Calculated properties

Task: estimate the r²SCAN+U+rVV10 shifted to the HSE06 gap result for NaCaTiCl6 (C2/c).
Answer: refractive index (589 nm, 22° from c) 1.77, 589 nm refractive index along an indicatrix axis inclined at 22° to a 1.79 and refractive index n along [010] at λ = 589 nm 1.81

Q: What does r²SCAN+rVV10 shifted to the HSE06 gap give for KNbS<sub>4</sub> (#15)?
A: The 589 nm refractive index along an indicatrix axis inclined at 19° to a is 2.58, the refractive index n along [010] at λ = 589 nm is 2.71 and the refractive index (589 nm, 16° from c) is 3.40.

Task: estimate the r²SCAN shifted to the HSE06 gap result for AlMg<sub>3</sub>Mo<sub>5</sub>NaO<sub>20</sub> (#2).
Answer: refractive index at 589 nm for light polarized at 34° to b 1.95, refractive index (589 nm, 34° from c) 1.96 and 589 nm refractive index along an indicatrix axis inclined at 29° to a 1.98

Task: estimate the r²SCAN shifted to the HSE06 gap result for ordered Sc<sub>0.25</sub>Ga<sub>0.75</sub>N (#8).
Answer: refractive index (589 nm, 30° from c) 2.37, refractive index n along [010] at λ = 589 nm 2.39 and 589 nm refractive index along an indicatrix axis inclined at 58° to a 2.40

Task: estimate the r²SCAN+U shifted to the HSE06 gap result for Ba<sub>2</sub>CoCsO<sub>4</sub> (#63).
Answer: refractive index n along [100] at λ = 589 nm 1.95, refractive index n along [010] at λ = 589 nm 1.90 and refractive index n in the crystallographic c direction at λ = 589 nm 2.03

Task: estimate the r²SCAN shifted to the HSE06 gap result for YCuF5 (C2/c).
Answer: refractive index n along [010] at λ = 589 nm 1.43, 589 nm refractive index along an indicatrix axis inclined at 3° to a 1.47 and RI at 589 nm (close to the ab-plane normal) 1.48

Task: estimate the r²SCAN+rVV10 shifted to the HSE06 gap result for HRhS<sub>2</sub> (#160).
Answer: refractive index for 589 nm light polarised normal to the c axis 3.35 and refractive index n in the crystallographic c direction at λ = 589 nm 3.15

Task: estimate the r²SCAN+rVV10 shifted to the HSE06 gap result for K<sub>2</sub>NiSb<sub>2</sub> (#63).
Answer: refractive index n along [100] at λ = 589 nm 2.33, refractive index n along [010] at λ = 589 nm 3.27 and refractive index n in the crystallographic c direction at λ = 589 nm 4.38

Task: estimate the r²SCAN+rVV10 shifted to the HSE06 gap result for I<sub>2</sub>SnY<sub>2</sub> (#164).
Answer: refractive index for 589 nm light polarised normal to the c axis 1.53 and refractive index n in the crystallographic c direction at λ = 589 nm 3.35

Task: estimate the r²SCAN+rVV10 shifted to the HSE06 gap result for C<sub>10</sub>H<sub>15</sub>LiO<sub>2</sub>S (#2).
Answer: refractive index at 589 nm for light polarized at 27° to b 1.58, refractive index (589 nm, 17° from c) 1.76 and refractive index n for 589 nm light polarised nearly normal to the b–c plane 1.79

Q: What does r²SCAN+rVV10 shifted to the HSE06 gap give for Cl<sub>5</sub>GaHf (#15)?
A: The refractive index (589 nm, 13° from c) is 1.95, the 589 nm refractive index along an indicatrix axis inclined at 36° to a is 2.07 and the refractive index n along [010] at λ = 589 nm is 2.08.

Q: What does r²SCAN+U shifted to the HSE06 gap give for VP4O12 (C2/m)?
A: The refractive index n along [010] at λ = 589 nm is 1.57, the refractive index (589 nm, 32° from c) is 1.58 and the 589 nm refractive index along an indicatrix axis inclined at 19° to a is 1.82.

Q: What does r²SCAN+rVV10 shifted to the HSE06 gap give for C<sub>8</sub>H<sub>15</sub>ClN<sub>4</sub>O<sub>3</sub> (#2)?
A: The 589 nm refractive index along an indicatrix axis inclined at 4° to a is 1.55, the refractive index n along b* at 589 nm is 1.80 and the refractive index n in the crystallographic c direction at λ = 589 nm is 2.17.

Q: What does r²SCAN+rVV10 shifted to the HSE06 gap give for ordered TlI<sub>0.5</sub>Br<sub>1.5</sub> (#72)?
A: The refractive index n along [100] at λ = 589 nm is 2.05, the refractive index n along [010] at λ = 589 nm is 3.14 and the refractive index n in the crystallographic c direction at λ = 589 nm is 2.10.

Task: estimate the r²SCAN shifted to the HSE06 gap result for BClGd<sub>4</sub>O<sub>7</sub> (#14).
Answer: 589 nm refractive index along an indicatrix axis inclined at 8° to a 1.88, RI at 589 nm (close to the ab-plane normal) 1.93 and refractive index n along [010] at λ = 589 nm 1.93

Task: estimate the r²SCAN+rVV10 shifted to the HSE06 gap result for Fr2EuBr4 (I4/mmm).
Answer: refractive index for 589 nm light polarised normal to the c axis 1.70 and refractive index n in the crystallographic c direction at λ = 589 nm 1.69